Simulation summary

With PBE, we obtain for MgCoO$_2$ (space group R$\bar{3}$m, No. 166) a DOS at E$_F$ of 0.697 states/eV per atom, a Fermi velocity averaged over the Fermi surface of 1.380 10⁵ m/s, a spin polarization near the Fermi level of -100 % and a highest spin moment of any atom of 2.548 μB.